DFT results

IrB in P63/mmc | DFT-PBE | calculated density: 15.96 g/cm³ | formation energy ΔE$_{cp}$ relative to the most competing phases: 23 meV/atom | cohesive energy per atom: 6.99 eV atom⁻¹ | total DOS at the Fermi energy: 0.14 per eV per atom
tetragonal Cs$_2$HgO$_2$ in I4/mmm | r2SCAN+rVV10 | calculated density: 6.04 g/cm³ | formation energy ΔE$_{cp}$ relative to the most competing phases: -221 meV/atom | cohesive energy per atom: 2.80 eV atom⁻¹